atomic Cl adsorbed on TiN(111), with a full layer of F in the places of the next N (coverage 1.08 per nm²) was studied in RPBE (remark: an idealized termination; a bond of the surface opens), where its shortest adsorbate–surface Cl–Ti distance equals 2.51 Å.
CH<sub>3</sub>Cl* on Si-terminated C54-TiSi<sub>2</sub>(111) was studied in rev-vdW-DF2, where its shortest Cl-Ti distance (adsorbate Cl, surface Ti) equals 2.87 Å, its r<sub>max</sub>(C–H), adsorbate-internal bonds equals 1.10 Å and its d(C–Cl) in the adsorbate equals 1.81 Å.